Calculated properties

compound  space group  system  functional  remark  result
rutile SnO₂  P4₂/mnm  substitutional Ga on the Sn site (Ga_Sn), net spin 2 μB at charge +1 and 1 μB at charge 0, in a metastable form at charge 0  DD-r2SCAN  such values missed their lab check  effective phonon energy (charge +1, along the +1/0 configuration coordinate) 27 meV; relaxation energy (charge 0, from the geometry of charge +1) 1.42 eV; Huang Rhys factor (charge 0, from the geometry of charge +1) 41; effective phonon energy (charge 0, along the +1/0 configuration coordinate) 30 meV; emission width at 0 K (electron capture at charge +1) 0.54 eV
lone Co adatom on stepped Zr(0001) at the B step (triangular microfacet)  -  -  RPBE  the same calculation in r2SCAN+rVV10 missed its lab check on barriers; the program warned about an electronic state; functionals disagree on its spin; the slab's magnetism may be an artefact  hopping barrier on the upper terrace 0.282 eV; hopping barrier along the step's foot 0.054 eV; barrier for descending the step by a hop, from its upper edge 1.329 eV; Ehrlich-Schwoebel barrier by a hop (descent saddle less terrace saddle) 0.966 eV; barrier for descending the step by exchange, from its upper edge 0.317 eV; Ehrlich-Schwoebel barrier by exchange (descent saddle less terrace saddle) -0.047 eV
reaction TaO(OH)₂-OTaO(OH)₂ + HO₂⁻ (aq, Ta-O cleavage, anion O-O bond kept, Ta₂O₅ cluster model)  -  3 further explicit waters, etchant at 1 mol/L, a path on which the metal first binds the new group  ωB97M-V/C-PCM//B3LYP-D4  this method missed its lab check; the change with temperature is unreliable; the metal has fewer neighbors than in many solids, so may react far more easily than its film; the metal may hold too few waters; ωB97M-V's barriers on metals are below measured ones; forms with a further bridge, which can be much lower, were left out  log10 of the Eyring rate per bond in s⁻¹ (80 °C, 1 mol/L of etchant) 0.8
non-crystalline Ga-Zn oxide of metal composition Ga:Zn = 1:2  -  O atom (bonded to 1 Ga and 2 Zn; 3.90 Å from the defect) at interstitial H (charge -1; as a hydroxyl; nearest metals Ga at 2.3 Å, Zn at 2.4 Å, Ga at 2.6 Å, Ga at 2.7 Å and Zn at 2.8 Å)  DFT-r2SCAN  such values missed their lab check; a learned potential made the glass; it may ionize in a larger cell; metals trap two of the electrons, and in HSE06 such forms are almost never as stable as charge +1; the sign means little, as η is near 1  quadrupole coupling C_Q of ¹⁷O 4.83 MHz; field-gradient asymmetry η 0.97
hydroxylated (-111) surface of monoclinic ZrO₂ with 4.5 bridging OH groups per nm²  -  surface O atom (bonded to H and Zr, and to Si of the adsorbate; donating an H bond to Cl; 0.9 Å above the adsorbate-free surface's top heavy atom) beside intact adsorbed Si2Cl6, coverage 0.75 per nm²  r2SCAN+rVV10  partly dissociated, with a bond stretched by over 18%; a bond of the surface opens  bond length O-H 0.97 Å; bond length O-Zr 2.20 Å; bond length O-Si (to the adsorbate) 1.76 Å; hydrogen-bond length from H to its acceptor (donated to Cl) 2.25 Å
non-crystalline Ga-Zn oxide of metal composition Ga:Zn = 1:1  -  Ga atom (neighbours O at 1.84, 1.84 and 1.86 Å; H at 1.61 Å; nearest metal Zn at 2.85 Å; 1.52 Å from the defect) at an O vacancy holding one H (charge +1; as H on metal; the missing O was bonded to 2 Ga and 1 Zn; nearest metals Ga at 1.5 Å, Ga at 2.1 Å, Zn at 2.3 Å, Ga at 3.3 Å and Ga at 3.4 Å)  DFT-r2SCAN  such values missed their lab check; a learned potential made the glass  quadrupole coupling C_Q of ⁷¹Ga -11.7 MHz; field-gradient asymmetry η 0.61
cubic GaP  -  Si-O pair (Si_Ga–O_P), charge -1, spin 1/2, about C1 symmetry, nucleus: P with 4 Ga at 2.35 to 2.57 Å, 5.22 Å from the atom with the most spin  DD-PBE0 on HSE06 geometries  this charge is never the stable one  net spin on the atom (in its Voronoi cell) 0.055 electrons
HF-exposed α-quartz SiO₂(0001), 9.7 F nm⁻², with 2.8 HF nm⁻² adsorbed  -  removal of one surface atom as SiF4(g), 1.44 nm² cell  HSE06//r2SCAN+rVV10  not checked against measurements; a rebuilt layer, which a real surface needn't reach; an upper bound  removal energy (at the easiest site found, with any ligands taken from the surface) 2.29 eV